DFT results

* CaLaSi4 (I-4m2): r2SCAN+rVV10 density 3.81 g/cm³, energy above competing phases -2 meV/atom, cohesive energy 4.87 eV/atom, states at Fermi level 0.32 per eV per atom
* Rb3PtSb (Cmcm): r2SCAN+rVV10 density 4.84 g/cm³, cohesive energy 2.61 eV/atom, states at Fermi level 0.128 per eV per atom
* K3Au2(CN)2 (C2/m): r²SCAN density 4.17 g/cm³, energy above competing phases 124 meV/atom, cohesive energy 4.12 eV/atom, states at Fermi level 0.05 per eV per atom
* InGe7 (P-43m): r²SCAN density 5.30 g/cm³, energy above competing phases 95 meV/atom, states at Fermi level 0.40 per eV per atom
* LiMgGa (Pnma), no spin: r²SCAN density 3.18 g/cm³, cohesive energy 2.27 eV/atom, states at Fermi level 0.197 per eV per atom
* TeSeO4 (P42/m): r²SCAN density 4.75 g/cm³, energy above competing phases 26 meV/atom, cohesive energy 3.57 eV/atom; vs experiment: TeSeO4 (Cc): density = 4.927 g/cm³ (X-ray diffraction)
* Rb3TlCl4 (Im-3m): r2SCAN+rVV10 density 4.35 g/cm³, cohesive energy 3.28 eV/atom
* Cs4MgI6 (R-3c): r²SCAN density 3.96 g/cm³, energy above competing phases 14 meV/atom, cohesive energy 2.73 eV/atom
* GeO2 (P-31m): r2SCAN+rVV10 density 3.61 g/cm³, energy above competing phases 186 meV/atom, cohesive energy 4.97 eV/atom; vs experiment: GeO2 (rutile, P42/mnm): cohesive energy = 340.9 kcal/mol; GeO2 (tetragonal, P42/mnm): density = 6.239 g/cm³ (298 K)
* Na2ZnGeS4 (Pc): r²SCAN density 2.80 g/cm³, energy above competing phases 20 meV/atom, cohesive energy 3.39 eV/atom
* Ca2Pd3Ge (R-3m): r²SCAN density 6.99 g/cm³, energy above competing phases -17 meV/atom, cohesive energy 4.20 eV/atom, states at Fermi level 0.27 per eV per atom
* NaBi2InO6 (R3): r²SCAN density 7.88 g/cm³, energy above competing phases 51 meV/atom, cohesive energy 3.88 eV/atom
* brannerite-type CdV2O6 (C2/m): r2SCAN+rVV10 density 4.89 g/cm³, energy above competing phases -25 meV/atom, cohesive energy 5.49 eV/atom; vs experiment: density = 4280 kg/m³
* YbZnSn (P63mc): r²SCAN density 8.69 g/cm³, energy above competing phases -81 meV/atom, cohesive energy 2.86 eV/atom, states at Fermi level 0.30 per eV per atom
* BaBi2 (Cmcm): r2SCAN+rVV10 density 8.37 g/cm³, energy above competing phases 31 meV/atom, cohesive energy 3.23 eV/atom, states at Fermi level 0.24 per eV per atom
* Li2ZnF4 (I-42m): rev-vdW-DF2 density 2.86 g/cm³, energy above competing phases 75 meV/atom
* W2Te3O15 (R-3c): r²SCAN density 6.86 g/cm³, energy above competing phases 17 meV/atom, cohesive energy 4.73 eV/atom
* SrTlPb2 (P4/mmm): GGA-PBEsol density 9.83 g/cm³, states at Fermi level 0.58 per eV per atom
* Hf2IrCuSn2 (I-42d): r²SCAN density 11.58 g/cm³, energy above competing phases -103 meV/atom, cohesive energy 5.70 eV/atom
* Li3TlCl2 (P-3m1): r2SCAN+rVV10 density 4.35 g/cm³, energy above competing phases 102 meV/atom, cohesive energy 3.04 eV/atom, states at Fermi level 0.17 per eV per atom
* ZrNb7 (P4/mmm): r²SCAN density 8.25 g/cm³, cohesive energy 6.30 eV/atom, states at Fermi level 1.509 per eV per atom
* GaSn8Ge (I-4): r²SCAN density 5.56 g/cm³, energy above competing phases 31 meV/atom, cohesive energy 3.25 eV/atom, states at Fermi level 0.26 per eV per atom
* D03 YMg3: r²SCAN density 2.75 g/cm³, energy above competing phases -1 meV/atom, cohesive energy 2.41 eV/atom, states at Fermi level 0.45 per eV per atom
* TiPd3 (I4/mmm): r²SCAN density 10.19 g/cm³, energy above competing phases 38 meV/atom, states at Fermi level 0.43 per eV per atom